amorphous SiO$_{2}$ surface with 4.1 OH groups per nm², band of the Si-O stretch of OH bonded to Si (mixed with the motion of the slab's own bonds; 4 modes per cell) at the reacting site before the step O-H* + Hf(NEtMe)4 → O-Hf(NEtMe)3* + HNEtMe, 1.5 nm² cell
functional: rev-vdW-DF2
remark: not checked against measurements; one small patch, and a learned potential made the glass
IR band intensity per simulation cell (electric field along the surface normal): 250 km/mol

amorphous InGaZnO$_{4}$, Zn atom (neighbours O at 1.91, 1.99, 2.04 and 2.13 Å; nearest metal Ga at 2.91 Å; 2.12 Å from the defect) at an O vacancy (charge +2; the missing O was bonded to 2 In and 2 Zn; nearest metals Zn at 2.1 Å, In at 2.3 Å, In at 2.4 Å, Zn at 2.6 Å and Ga at 3.2 Å)
functional: LAK on r2SCAN geometries
remark: such values missed their lab check; a learned potential made the glass; the sign means little, as η is near 1
⁶⁷Zn quadrupole coupling constant (C_Q): 25.3 MHz
electric field gradient asymmetry parameter: 0.91

clean strained Si(001)-(2×1), ε$_{∥}$ = +3.0%, reaction As (second layer) + Si (top layer) → As (top layer) + Si (second layer) (direct exchange between the top two layers; the two bonded atoms swap places directly, with no adatom or vacancy to help), 2.51 nm² cell
functional: HSE06-D3(BJ)//r2SCAN+rVV10
remark: not checked against measurements; a bare dimer is flat rather than buckled in some state; a structure isn't fully relaxed; its electronic state is in doubt; on this stretched face a flat dimer may be lower
reaction energy, E(products) − E(reactants): -0.77 eV

Mo(110) (clean surface), reaction tBuCOOH → C5H9O* + O* + H* (in which further bonds part too; tBuCOOH = pivalic acid), 1.12 nm² cell
functional: rev-vdW-DF2//r2SCAN+rVV10
remark: r2SCAN+rVV10 missed its lab check on barriers
activation energy from the adsorbed state: 0.45 eV
transition-state energy referenced to the reactants at infinite separation: -1.42 eV

clean monoclinic HfO$_{2}$(-111) surface, F atom (bonded to Hf of the surface) of reacted SiF4 (split into F3Si (on Hf and O) and F (on Hf)), coverage 0.76 per nm²
functional: PBEsol ΔSCF on r2SCAN+rVV10 geometries
remark: its lab check passed, but had no case like this; other products may be lower
BE(F 1s) relative to E$_{vac}$ of the surface prior to adsorption (single-line experimental calibration): 689.28 eV

reaction H2* → 2 H* on Ru(0001) precovered with 1.9 dmbd per nm², 1.59 nm² cell, dmbd: 2,3-dimethylbutadiene
functional: rev-vdW-DF2
remark: not checked against measurements; an adsorbed state may be short-lived
ΔE$_{r}$ (each adsorbed species calculated separately): -0.78 eV

Si, Ag at a substitutional site, charge -2, spin 1/2, about C1 symmetry, nucleus: Si with 4 Si at 2.36 to 2.37 Å, 7.64 Å from the atom with the most spin
functional: DD-PBE0 on HSE06 geometries
remark: the isotropic part lacks core polarization
²⁹Si isotropic hyperfine coupling constant: -30.2 MHz
A$_{dip}$(²⁹Si) (A∥ = A$_{iso}$ + 2A_dip): -3.35 MHz